Calculated properties

1. amorphous SiO2 with 4.1 OH per nm², surface O atom (bonded to Si, and to Si of the adsorbate; 0.3 Å below the adsorbate-free surface's top heavy atom; one of 2 alike) beside the adsorbed product of the step O-H* + O-Si(nPr)Cl2* → (O)2Si(nPr)Cl* + HCl (earlier: Si(nPr)Cl3 binds at O-H and loses Cl as HCl), coverage 0.69 per nm²: r2SCAN ΔSCF on r2SCAN+rVV10 geometries (remark: its lab check passed, but had no case like this; one small patch, and a learned potential made the glass; the surface is metastable, as it has a lower form; the product may have lower forms) core-level O 1s binding energy (from the vacuum level of the adsorbate-free surface, calibrated to one measured line) 538.27 eV, core-level O 1s binding-energy shift (relative to the substrate's own line) 0.07 eV, initial-state part of the O 1s shift (relative to the substrate's own line) 0.03 eV, final-state (screening) part of the O 1s shift (relative to the substrate's own line) 0.04 eV
2. clean surface of Al2O3 in the amorphous phase, O atom (in OH; bonded to H, and to Al of the surface; accepting an H bond from O) of reacted H2O (split into OH (on Al) and H (on O)), adsorbed at an areal density of 0.90/nm²: PBEsol ΔSCF on r2SCAN+rVV10 geometries (remark: one small patch, and a learned potential made the glass; other products may be lower) core-level O 1s binding energy (from the vacuum level of the adsorbate-free surface, calibrated to one measured line) 537.93 eV, core-level O 1s binding-energy shift (relative to the substrate's own line) 1.04 eV
3. clean NiSi(010) surface (indexed in Pnma with b as the shortest axis), O atom (bonded to 2 Si of the surface) of adsorbed atomic O, adsorbed at an areal density of 0.89/nm²: RPBE ΔSCF on r2SCAN+rVV10 geometries (remark: its lab check passed, but had no case like this; the thin slab distorts; the surface is metastable, as it has a lower form; a bond of the surface opens) core-level O 1s binding energy (from the Fermi level, calibrated to one measured line) 530.39 eV
4. HfO2(-111) (monoclinic, hydroxylated, 2.3 terminal OH nm⁻² + 2.3 bridging OH nm⁻²), surface O atom (bonded to 2 H and Hf; donating an H bond to O; 0.2 Å above the adsorbate-free surface's top heavy atom) beside intact adsorbed W(CO)6, adsorbed at an areal density of 0.76/nm²: r2SCAN ΔSCF on r2SCAN+rVV10 geometries (remark: its lab check passed, but had no case like this; a bond of the surface opens) core-level O 1s binding energy (from the vacuum level of the adsorbate-free surface, calibrated to one measured line) 539.54 eV, core-level O 1s binding-energy shift (relative to the substrate's own line) 4.33 eV, initial-state part of the O 1s shift (relative to the substrate's own line) 2.32 eV, final-state (screening) part of the O 1s shift (relative to the substrate's own line) 2.01 eV
5. fluorinated (110) surface of rutile GeO2 with 5.6 terminal and 5.6 bridging F atoms per nm², surface O atom (bonded to 3 Ge; 3.1 Å below the surface's top heavy atom; one of 6 alike): PBEsol ΔSCF on r2SCAN+rVV10 geometries (remark: its lab check passed, but had no case like this) core-level O 1s binding energy (from the vacuum level, calibrated to one measured line) 539.60 eV, core-level O 1s binding-energy shift (relative to the substrate's own line) 0.41 eV